DFT results

Calculations on the reaction NbBr5* + SiI3* → NbBr4* + SiBrI3* on Si-terminated NbSi2(10-12) with rev-vdW-DF2 (remark: this method puts whole depositions too far uphill) yield a reaction energy for separately adsorbed reactants and products of 0.57 eV.
Calculations on H_i defect in amorphous In-Ga-Zn oxide, cation ratio In:Ga:Zn = 2:3:1 (realization no. 2 of the 174-atom cell, electron chemical potential at the CBM, atomic reference ½H2) with HSE06 (relaxed in HSE06) (remark: a learned potential made the glass; not checked against measurements; includes a lasting rearrangement of the glass) yield a ΔEf of OH adjacent to two trapped electrons at its lowest-energy site (q = -1) of -0.06 eV.
With optB88-vdW//rev-vdW-DF2, we obtain for the SiH2Cl* → SiHCl* + H* step on the Si-terminated IrSi(011) slab (axes b < a < c) (remark: the same calculation in rev-vdW-DF2 missed its lab check) a barrier height from the adsorbed reactant to the transition state of 0.24 eV.
With optB88-vdW//rev-vdW-DF2, we obtain for the reaction Pt(PF3)4(g) + 2 SiH3Cl(g) → PtSi(s) + 4 PF3(g) + SiCl2(g) + 3 H2(g) (remark: this method missed its lab check, putting depositions too far uphill) a ΔEel for the reaction of 1.58 eV, a Gibbs free energy change at 200 °C for gaseous reactants and products each at 1 bar of -2.19 eV, a Gibbs free energy change at 300 °C for gaseous reactants and products each at 1 bar of -2.89 eV and a Gibbs free energy change at 400 °C for gaseous reactants and products each at 1 bar of -3.58 eV.
With HSE06 hybrid DFT, we obtain for W on In's site next to a vacancy of In in InGaZnO4 in P2/m (Ga and Zn ordered in rows, charge +2, spin 1, on the In site with 6 O at a mean 2.19 Å and the In site with 6 O at a mean 2.19 Å, about C2 symmetry, nucleus: W with 6 O at 1.80 to 2.07 Å, part of the defect, 5.2 Å from the atom with the most spin) (remark: transition-metal guests' couplings missed their lab check; the isotropic part lacks core polarization; in a test radical the isotropic part was over 25% off the all-electron value) an axial part b of the tungsten-183 hyperfine interaction (A∥ = a_iso + 2b) of 0.01 MHz.
Calculations on the (H_i–C_S) defect complex in molybdenite (MoS2) in P63/mmc, #194 (2H, expt. lattice, q = -1, defect point group C_3v) with r2SCAN meta-GGA yield a H–C bond length at the defect of 1.091 Å and a total spin moment m_spin of 0 μ_B.
Calculations on the point defect W_Ru in cubic AlRu in Pm-3m, #221 with r2SCAN meta-GGA (remark: not checked against measurements) yield a formation energy relative to the most stable W site in the extreme Ru-rich limit, where a native defect has zero formation energy of 3.10 eV, a formation energy relative to the most stable W site in the extreme Al-rich limit, where a native defect has zero formation energy of 1.20 eV and a formation energy above that of the most favorable W site, for chemical potentials at the middle of their allowed range of 2.15 eV.
With RPBE on r2SCAN+rVV10 geometries, we obtain for a shorted capacitor of tetragonal (P4mm) KNbO3 (001) between Al(001) electrodes (16 cation planes thick, ending in NbO2 below and KO above, fcc Al strained to fit the film, abrupt single-domain model, polarized away from the top interface) (remark: the same calculation in HSE06 missed its lab check; an electrode reconstructed; sensitive to the k-mesh; carriers spilled into the film in r2SCAN+rVV10, so barriers and fields reflect a pinned band edge, not the interface) a φBn at the interface where P points from the electrode into the film of -0.07 eV, an electron injection barrier at the electrode to which the polarization points of -0.45 eV, a hole SBH at the interface on the tail side of the polarization vector of 1.71 eV and a hole Schottky barrier height with polarization pointing toward the interface of 2.09 eV.
With r2SCAN+rVV10, we obtain for the etch step (*Si)2(*SiF)SiF + F2(g) → (*Si)2SiF2 + *SiF2 (F2 breaking the Si-Si dimer bond) on (2×1)-reconstructed Si(100) carrying one F on every dimer atom (1.18 nm² surface cell) a length of the new Si-F bond in the product (shorter of two) of 1.58 Å and a length of the new Si-F bond in the product (longer of two) of 1.58 Å.
With rev-vdW-DF2, we obtain for CH3CH2CH2CH3 adsorbed on Si-terminated TiSi(210) (axes b < c < a) (remark: this method missed its lab check on binding energies) a Gibbs free energy change on adsorption (harmonic) at 200 °C and 10 Pa of 0.67 eV, a Gibbs free energy change on adsorption (harmonic) at 300 °C and 10 Pa of 0.90 eV and a Gibbs free energy change on adsorption (harmonic) at 400 °C and 10 Pa of 1.13 eV.
With PBEsol on r2SCAN geometries, we obtain for interstitial Cu at the intrinsic stacking fault on (111) in GaN in F-43m (charge +1) (remark: not checked against measurements) a minimum segregation energy over sites in the planar fault, for the side of the polar fault on which the defect has the lower energy, negative if bound to the fault of 0.173 eV and a dopant segregation energy at the most favorable site near the fault, taken from the side of the polar fault with the lower dopant energy, negative values meaning segregation is favored of 0.012 eV.
With r2SCAN+rVV10, we obtain for the initially clean wurtzite ZnO(10-10) surface after adsorption of 8.9 HCl molecules per nm² (1.34 nm² surface cell) (remark: a rebuilt layer, which a real surface needn't reach; from a provisional projection) a Cl-Zn ICOHP (avg.), added Cl attached to 2 Zn of -1.79 eV and a mean ICOBI per Cl–Zn bond, added Cl with 2 Zn neighbours of 0.26.
With B2GP-PLYP-D3(BJ)//ωB97X-D3(BJ), we obtain for gaseous TaCl4I (name: tetrachloroiodotantalum) (remark: not checked against measurements) a vertical ionization potential of 9.83 eV, an IE_ad of 9.15 eV and an adiabatic EA of 2.57 eV.
With transition-state theory on r2SCAN+rVV10, we obtain for the reaction Si(OH)(OtBu)3 → C12H27O4Si* + H* (by C-H scission; Si(OH)(OtBu)3 = tris(tert-butoxy)(hydroxy)silane) on pristine W(110) (cell footprint 1.13 nm², gas pressure set to 10 Pa) (remark: this method missed its lab check on sticking probabilities; crowded by its periodic images; with estimated vibrations) a log10(k_rev/s⁻¹) at 250 °C of 1.6 and a base-10 logarithm of the reactive sticking coefficient, 250 °C of 0.0.
With r2SCAN meta-GGA, we obtain for monolayer SnTe in the SnS structure (polar mode amplitude set to zero at the polar-phase cell parameters, biaxial strain -2%) (remark: not checked against measurements) an E_tot w.r.t. the polar form of 10.75 meV per 4-atom cell.
Calculations on Sc-doped wurtzite AlN with Sc on 33.3% of cation sites (film orientation (0001), +2% biaxial strain, single quasi-random Al32Sc16N48 supercell, mono-domain) with r2SCAN meta-GGA (remark: not checked against measurements) yield a piezoelectric coefficient e33 of 3.17 C m⁻², a piezoelectric coefficient e31 of -0.68 C m⁻², a piezoelectric coefficient e15 of -0.10 C m⁻² and an effective e31 of a clamped film of -3.12 C m⁻².
Calculations on an O atom (bonded to 2 Hf at 2.11 to 2.27 Å and 2 Zr at 2.19 to 2.23 Å; 2.6 Å from the defect's centre; 4.1 Å into the orthorhombic Hf0.5Zr0.5O2 from the electrode's outer plane that the polarization points away from) at interstitial H (2.2 Å into the orthorhombic Hf0.5Zr0.5O2 from the electrode's outer plane that the polarization points away from) in a stack of TiN(111)/Hf0.5Zr0.5O2 (orthorhombic)/TiN(111) + 5.6 O/nm² with PBEsol ΔSCF on r2SCAN geometries (remark: atoms' shifts narrowly missed their lab check; one small model of the interface; the oxide has a head-to-head domain wall; the shift's zero is unsure by a few tenths of an eV) yield a core-level O 1s binding-energy shift (relative to the mean line 3 to 5.5 Å from the metal in the orthorhombic Hf0.5Zr0.5O2 without the defect) of -0.23 eV, an initial-state part of the O 1s shift (relative to the mean line 3 to 5.5 Å from the metal in the orthorhombic Hf0.5Zr0.5O2 without the defect) of -0.25 eV and a final-state (screening) part of the O 1s shift (relative to the mean line 3 to 5.5 Å from the metal in the orthorhombic Hf0.5Zr0.5O2 without the defect) of 0.02 eV.
Calculations on HF on an AlN(0001) slab with NH2 on three out of four top Al atoms and NH3 on the others (molecularly adsorbed at 1.00 per nm²) with rev-vdW-DF2//r2SCAN+rVV10 (remark: not checked against measurements; the slab has an unscreened polarization field; at best metastable, as a reacted form is lower in r2SCAN+rVV10) yield an adsorption energy (negative if bound) of -0.40 eV.
With transition-state theory on r2SCAN+rVV10, we obtain for the etch step (*Ge)2(*GeH)GeH + H2O(g) + NH3(g) → (*Ge)2(*GeH)Ge(OH) + H2(g) + NH3(g) (H2O replacing H, with NH3 as the proton's relay) on H/Ge(100)-(2×1) with H-Ge-Ge-H dimers (1.28 nm² surface cell) (remark: this method missed its lab check on barriers) a log10 of the forward rate constant (s⁻¹) at 25 °C, starting from the adsorbed reactant of -11.4, a log10 of the forward rate constant (s⁻¹) at 250 °C, starting from the adsorbed reactant of -2.1 and a log10 of the forward rate constant (s⁻¹) at 600 °C, starting from the adsorbed reactant of 2.8.
With scalar-relativistic ωB97M-V, we obtain for a pair of neutral Sb and I atoms in vacuum (lowest electronic state found, relative to the separated-atom limit) (remark: not checked against measurements) an interatomic potential energy U(r) at r = 1.4 Å of 64.09 eV, an interatomic potential energy U(r) at r = 1.5 Å of 43.92 eV, an interatomic potential energy U(r) at r = 1.6 Å of 29.77 eV, an interatomic potential energy U(r) at r = 1.8 Å of 12.62 eV, an interatomic potential energy U(r) at r = 2 Å of 4.082 eV and an interatomic potential energy U(r) at r = 2.2 Å of 0.034 eV.
With r2SCAN+rVV10, we obtain for a free-standing (111) slab of polar orthorhombic (Pca21) Hf0.5Zr0.5O2 with 2 cation layers (polar c axis, layer-by-layer Hf/Zr ordering, coverage of 4 H2O on each face with 1 H⁺ relocated from the positive to the negative face, both per 45 Å²) (remark: not checked against measurements) a mean bond length of oxygen with 3 cation neighbours on the positively polarised face of 2.13 Å, a ⟨q_Bader⟩ of O_3c at the positive polar surface of -1.31 e, a mean bond length of oxygen with 4 cation neighbours on the positively polarised face of 2.17 Å, a ⟨q_Bader⟩ of O_4c at the positive polar surface of -1.33 e, an average cation–OH bond length for 1-fold coordinated OH on the positive polar surface of 2.11 Å and a mean net charge from Bader analysis of OH with 1 cation neighbour on the polarisation's positive face of -0.68 e.
With TASK, we obtain for an O vacancy near the interface in HfO2/SiO2/Si(001) (amorphous HfO2 side of the first SiO2/HfO2 boundary, interface 2, depth 1.1 Å, site coordinated to 3 Hf) (remark: one site in one model; not converged with the cell's size; a lower structure may be missing; the same calculation in HSE06 missed its lab check) a (+2/0) charge transition level above the Si VBM of 0.91 eV.
Calculations on free-standing pristine monolayer 1H-WS2 with r2SCAN+rVV10 yield an E_HOMO vs. vacuum of -5.95 eV and a lowest unoccupied level relative to vacuum of -3.98 eV.
With r2SCAN meta-GGA, we obtain for Sc on B's site at the intrinsic stacking fault on (111) in BN in F-43m (charge 0) a Bader charge on Sc at the site closest to the fault plane of 1.80 e, a nearest-neighbor distance of Sc on the site nearest the fault plane of 1.893 Å, a Bader charge of Sc far from the fault of 1.77 e, a Sc nearest-neighbour distance far from the fault plane of 1.879 Å and a defect relaxation volume away from the fault, in the bulk-like region of 13.6 Å³.
With HSE06 hybrid DFT, we obtain for monoclinic (P21/c) ZrO2 with Zn on 3.12% of the cation sites and Mo on 3.12% of the cation sites (stress-free, one quasi-random Zr30ZnMoO64 cell) an average low-frequency dielectric constant at constant strain of 20.3, a lowest eigenvalue of the clamped static dielectric tensor of 16.9, a middle eigenvalue of the static dielectric tensor at fixed strain of 21.1 and a largest eigenvalue of the static dielectric tensor at fixed strain of 23.0.
Calculations on the gas-phase ion-pair formation e⁻ + nPrNH2 → CH3CH2CH2NH⁺ (rearranged) + H⁻ + e⁻ (parent molecule: propylamine) with PBE0-D3(BJ)//ωB97X-D3(BJ) (remark: not checked against measurements) yield an Eth (thermochemical, 0 K) of 8.71 eV.
Calculations on the reaction Co(CO)3(NO)* → Co(CO)3* + NO* on Co/Si-terminated CoSi(100) precovered with 6.8 Cl per nm² (surface cell area 1.17 nm²) with rev-vdW-DF2 (remark: this method missed its lab check on clean surfaces' barriers; the surface itself rearranges; a bond is so stretched that an adsorbate may be little more than its pieces; the layer rearranges into a higher form than its reference, and a lower one may exist) yield a barrier height from the adsorbed reactant to the transition state of 1.30 eV.
With HSE06 ΔSCF on r2SCAN+rVV10 geometries, we obtain for an N atom (bonded to 2 H and N) of gaseous tert-butylhydrazine (tBuNHNH2) (one molecule in free space) a N 1s binding energy (referenced to the vacuum level, calibrated to one measured line) of 405.47 eV and a XPS chemical shift of N 1s vs. N bonded to 3 H in NH3(g) of -0.05 eV.
Calculations on the decomposition step of surface-bound cyclic CH2CH2CH2CH2CH2CH2CHCH to cyclic CH2CH2CH2CHCH2CH2CHCH plus adsorbed H on Rh(211) with harmonic transition-state theory on r2SCAN+rVV10//rev-vdW-DF2 (remark: the same calculation in rev-vdW-DF2 missed its lab check on barriers; the slab's lower magnetic state isn't used) yield a log10 k_fwd (s⁻¹) at 200 °C of 7.8, a log10 k_fwd (s⁻¹) at 300 °C of 8.6, a log10 k_fwd (s⁻¹) at 400 °C of 9.1, a log10 kb (s⁻¹ per site, unit coverages) at 300 °C of 6.4 and a log10 γ at 300 °C, γ = reaction probability per gas-surface collision of 0.0.
Calculations on wurtzite ZnO:Li (8.33% of cation sites) with compensating O vacancies (4.17% of O sites) (σ = 0, monodomain, single SQS configuration, Zn44Li4O46) with HSE06 hybrid DFT (remark: not checked against measurements) yield a piezoelectric coefficient e33 of 1.13 C m⁻², a piezoelectric coefficient e31 of -0.48 C m⁻², a piezoelectric coefficient e15 of -0.39 C m⁻² and an effective e31 of a clamped film of -1.01 C m⁻².
Calculations on bis(ethylcyclopentadienyl)ruthenium adsorbed on a full inhibitor layer of ethanol (bound by EtOH → C2H5O* + ½ H2; 5.4 per nm²), less one molecule per cell, on bare Co(0001) (1.47 nm² cell) with r2SCAN+rVV10 (remark: the reference layer relaxed to a lower form) yield a closest-contact distance r_min from adsorbate H to inhibitor H of 2.19 Å, a vertical distance of the precursor's Ru above the undisturbed layer's highest heavy atom of 2.3 Å and a net Bader charge of the adsorbed molecule of -0.01 e.
Calculations on an In atom (bonded to 5 O at 2.09 to 2.48 Å) in amorphous In-Ga-Zn oxide (In:Ga:Zn = 5:1:6) (defect-free, quenched sample 4) with LAK on r2SCAN geometries (remark: such values missed their lab check, which had only other elements; a learned potential made the glass) yield a nuclear quadrupole interaction constant C_Q(¹¹⁵In) of 195 MHz.